Simulation summary

At the r²SCAN+rVV10 level, Ba3Hf2Se7 (space group I4/mmm) shows an energy offset between the first and second valence bands of 0.04 eV.
At the r2SCAN level, Chevrel phase InMo6Se8 (space group R-3) shows a ħω_p of 1.41 eV, an rms electron group velocity at E_F of 1.50 ×10⁵ m/s, a ρ_0λ product of 43.5 ×10⁻¹⁶ Ω m², a minimum plasma energy ħω_p of 1.36 eV, a max. plasma freq. of 1.50 eV and a resistivity scaling figure of merit ρλ for the best axis of 40.4 ×10⁻¹⁶ Ω m².
At the r²SCAN+rVV10 level, Cs4RbAt5 (space group Immm, no. 71) shows a mean Bader atomic volume of cesium of 43.0 Å3, a mean Bader atomic volume of rubidium of 32.7 Å3 and a mean Bader atomic volume of astatine of 71.0 Å3.
At the r2SCAN level, HfNbSn4 (space group I4/mcm) shows a CIELAB lightness L* of 78, an a* value of 1, a CIELAB yellow-blue coordinate b* of 1 and a chroma in the CIE L*a*b* colour space of 1.
According to r2SCAN, BaAg2SiSeS3 (space group P1) has a cell volume per atom of 24.0 Å³ per atom.
At the r²SCAN+U level, Rb3La3NpO8 (space group R-3m, no. 166) shows an energy above hull (E_hull) of 17 meV atom⁻¹ and a ρ of 5.55 g/cm3.
According to r2SCAN, V2Cr2Al (space group R-3m, no. 166) has an unscreened Drude plasma energy of 2.47 eV, a minimum Drude plasma frequency over polarization directions of 2.06 eV, a lowest plasmon frequency of 16.69 eV, a percentage of solar radiation absorbed by an opaque slab of 46 %, a luminous transmittance of a 10 nm thick film of 14 % and a width of the hyperbolic region of 0.00 eV.
At the r2SCAN level, NbWMo2 (space group Immm, no. 71) shows a ħω_p of 7.02 eV, an rms electron group velocity at E_F of 8.61 ×10⁵ m/s, a ρ_0λ product of 9.21 ×10⁻¹⁶ Ω m², a minimum plasma energy ħω_p of 6.44 eV, a max. plasma freq. of 7.41 eV and a resistivity scaling figure of merit ρλ for the best axis of 8.18 ×10⁻¹⁶ Ω m².
According to r2SCAN, Zr4Ru3Ir (space group Pmmm) has an elastic modulus c11 of 291 GPa, an elastic modulus c12 of 147 GPa, an elastic modulus c13 of 146 GPa, an elastic modulus c22 of 287 GPa, an elastic modulus c23 of 154 GPa and an elastic modulus c33 of 287 GPa.
According to r2SCAN, Mg4GaSn3 (space group Pmm2, no. 25) has an imaginary dielectric function ε_2 (interband only) at 3 eV of 20 and an imaginary dielectric function ε_2 (interband only) at 5 eV of 3.7.
According to r2SCAN, SrCuGa4 (space group Cmcm, no. 63) has a CIELAB lightness L* of 88, an a* value of 0.00, a CIELAB yellow-blue coordinate b* of 3 and a chroma in the CIE L*a*b* colour space of 3.
At the r2SCAN level, Sr(AsF6)F (space group P-1) shows an effective mass of electrons of 1.00 mₑ.
According to r2SCAN, PdGaSn3 (space group C2/m, no. 12) has a N(E_F) of 0.31 per eV per atom.
At the r2SCAN level, Nb6FeNi (space group I4/mmm) shows a total magnetic moment per atom of 0.00 μB/atom.
At the r2SCAN level, MgZr2Ir3 (space group P4/mmm) shows a magnitude of e²qQ/h at the Zr site of 3.43 MHz and a highest ν_NQR(Zr) of 1.03 MHz.
At the r2SCAN level, TmIrGe (space group Pnma, no. 62) shows a (ρλ)_max (worst transport axis) of 43.2 ×10⁻¹⁶ Ω m².
According to r2SCAN, Pd6PtIn (space group C2/m, no. 12) has a B_0 of 183 GPa.
According to r2SCAN, Au6GaAl (space group I4/mmm, no. 139) has a reflectance at a wavelength of 450 nm of 50 %, a reflectance at a wavelength of 550 nm of 63 %, a reflectance at a wavelength of 633 nm of 73 % and a reflectance at a wavelength of 650 nm of 74 %.
According to r2SCAN, La3Pt2Ag2Ge4 (space group Immm) has a calculated band gap with SOC of 0.00 eV.
According to r2SCAN, Rh4B3 (space group R-3m, no. 166) has a volume-normalised absorption cross-section of a small spherical particle in water over 400–700 nm of 14 μm²/μm³ and a volume-normalised absorption cross-section of a small spherical particle in water over 700–1350 nm of 4.6 μm²/μm³.
According to r2SCAN, Hf2Nb3Ge4 (space group Pnma) has a N(E_F) including spin-orbit coupling of 0.40 per eV per atom.
According to r2SCAN, U2Al3C4 (space group P6_3/mmc, no. 194) has a cell volume per atom of 13.2 Å³ per atom.
According to r2SCAN, CaLa2Au6 (space group P6/mmm) has a reflectance at a wavelength of 450 nm of 39 %, a reflectance at a wavelength of 550 nm of 50 %, a reflectance at a wavelength of 633 nm of 58 % and a reflectance at a wavelength of 650 nm of 59 %.
According to r²SCAN+rVV10, Sr2AuAl (space group R3m, no. 160) has a bulk modulus under hydrostatic loading of 20.7 GPa.